At the ωB97M-V//ωB97X-D3(BJ) level, the gas-phase dissociation Zr(SiH3)Cl3⁻ → ZrCl3⁻ + SiH3 (remark: not checked against measurements; a ground state's spin is unsure) shows a dissociation energy at 0 K of 2.80 eV.